DFT results

Crystal  Symmetry  System  Functional  Remark  Result
Co₄Pt₅Ni  P4/mmm  -  DFT-PBEsol  -  calculated band gap 0.0 eV
Ca₂MoO₅  C2  -  DFT (LDA)  doubtful  mean electron effective mass 6.86 electron masses
Au₂Sn₃  P6₃/mmc  neutral tin vacancy (4-fold site), supercell size: 40 atoms  DFT (r2SCAN)  -  density of states within about 0.4 eV of the Fermi level 0.392 states/eV per atom
NbV2  P63/mmc  -  MACE-MPA-0 (machine-learned potential)  -  elastic constant C44 63.76 GPa; Poisson's ratio (Hill average) 0.334